First-principles data

(0001) face of beta-Si₃N₄ bearing 6.0 NH₂ and 6.0 NH species per square nanometre, F atom (bonded to C; 2.2 Å above the adsorbate-free surface's top heavy atom; one of 3 alike) of intact adsorbed hexafluoroacetylacetone (enol), adsorbate coverage of 0.67 per nm² / PBEsol ΔSCF on r2SCAN+rVV10 geometries (remark: not checked against measurements; at best metastable, as a reacted form is lower) / core-level F 1s binding-energy shift (relative to F bonded to C in gaseous Hhfac, F-C 1.35 Å): -3.16 eV
ceria (CeO2) (Fm-3m), interstitial Ni / DFT-HSE06 (remark: a lower state may be missing; less sure for a partly filled d or f shell; r2SCAN misplaces the host's 4f levels; an unsure finite-size correction; the host's gap may be too narrow; this method missed its lab check) / (+6/+5) transition level above the valence band: 0.54 eV / (+6/+5) transition level below the conduction band: 3.09 eV
gaseous NMe3, name: trimethylamine / binary-encounter-Bethe (BEB) theory on G0W0 levels//ωB97X-D3(BJ) (remark: this method missed its lab check) / peak electron-impact total ionization cross section (TICS): 11.7 Å²
hydroxylated (001)-oriented monoclinic HfO₂ surface with 7.6 × 10¹⁴ bridging OH/cm², band of the antisymmetric Hf-O stretch of O bonded to three Hf (the 3rd highest in wavenumber of 3 such; one mode per cell) at the reacting site after the step O-H* + O-HfCl3* → (O)2HfCl2* + HCl (earlier: HfCl4 binds at O-H and loses Cl as HCl; one surface proton had also moved), simulation cell of 1.1 nm² / rev-vdW-DF2 (remark: not checked against measurements; the product may have lower forms; less sure, as it couples to atoms that were held) / per-cell infrared absorption intensity for light polarized normal to the surface: 0.1 km/mol